Computed values

- clean cubic TaN(100) in a distorted geometry, Cl atom (bonded to Ta of the surface; one of 3 alike) of reacted PCl3 (split into P (on N and Ta) and 3 × Cl (on Ta)), coverage 0.65 per nm²: r²SCAN+rVV10 (remark: the thin slab distorts; the surface is metastable, as it has a lower form; other products may be lower) bond length Cl-Ta (to the surface) 2.36 Å, height above the adsorbate-free surface's top heavy atom 1.8 Å